ordered ScIn$_{0.5}$Ga$_{0.5}$O$_{3}$ (P$\bar{6}$m2, No. 187); PBEsol; calculated E$_{g}$^dir 2.350 eV
NaPSeTe (R3m, No. 160); PBEsol; stiffness matrix element C33 62.62 GPa; stiffness matrix element C44 19.62 GPa; polycrystalline Poisson's ratio ν (Hill average) 0.258; speed of sound (longitudinal, polycrystalline) 4.043 km/s; polycrystalline shear wave velocity 2.308 km/s; Debye temperature from elastic constants 266.0 K
wurtzite AlP (P63mc); GFN1-xTB (tight binding); V/N 21.5 Å3/atom
Bi$_{2}$RuTiO$_{6}$ (R3, No. 146); MACE-MPA-0 (machine-learned potential); wavenumber of the lowest-lying optical phonon at the Brillouin zone centre (negative if imaginary) 36.45 cm^-1
MgCdZn2Te4 (Pm); PBE; reciprocal of the direction-averaged inverse hole effective mass 0.267 m₀
ordered Ga$_{0.25}$Al$_{0.75}$P$_{0.25}$As$_{0.75}$ (R3m, No. 160), (0001) biaxial strain, ε = -1%; PBE; length of lattice vector a 3.975 Å; lattice parameter c 39.52 Å; calculated density 3.743 g cm⁻³; average nearest-neighbor distance 2.432 Å; min. Al–1NN distance 2.388 Å; longest Al bond length in the first coordination shell 2.479 Å
ordered Ta$_{0.5}$Nb$_{0.5}$Co$_{3}$ (P4/mmm, No. 123), (001) biaxial strain, ε = +1.6%; PBEsol; V/N 11.8 Å3/atom
Mo$_{3}$VSe$_{4}$Te$_{4}$ (Cm, No. 8); r2SCAN+rVV10; length of lattice vector a 27.63 Å; lattice parameter b 3.434 Å; lattice parameter c 5.959 Å; calculated density 6.983 g cm⁻³; average nearest-neighbor distance 2.581 Å; β angle of the conventional unit cell 101.5 deg
PbZnSe$_{2}$ (P$\bar{6}$m2, No. 187); LDA (remark: doubtful: the gap is so narrow that the bands may be inverted); reciprocal of the direction-averaged inverse hole effective mass 0.973 m₀
CaSn3Se2S2 (P4/mmm), -2% biaxial strain in the (001) plane; PET-OMAD-S (machine-learned potential); V/N 23.9 Å3/atom
Bi$_{3}$Sb (R3m, No. 160), (0001) biaxial strain, ε = +1.5%; PET-OMAD-S (machine-learned potential); V/N 33.7 Å3/atom
Al$_{3}$PAs$_{2}$ (Imm2, No. 44), under 6 GPa; GFN1-xTB (tight binding) (remark: without LO-TO splitting); highest optical phonon frequency at Γ 463 cm^-1
ZrHf2Nb2N5 (R3m); PET-OMAD-S (machine-learned potential); stiffness matrix element C44 194.2 GPa; polycrystalline Poisson's ratio ν (Hill average) 0.274; speed of sound (longitudinal, polycrystalline) 6.534 km/s; polycrystalline shear wave velocity 3.649 km/s; Debye temperature from elastic constants 542.4 K
ZrMoCS (P$\bar{6}$m2, No. 187); MACE-MPA-0 (machine-learned potential); formation energy -0.79 eV/atom
Ti$_{2}$PtNiSi$_{4}$ (Pm, No. 6); LDA; V/N 14.2 Å3/atom
ScTaInC (P63mc), +0.8% biaxial strain in the (0001) plane; PBEsol; ε$_{zz}$ (z normal to the (0001) plane) -0.389 %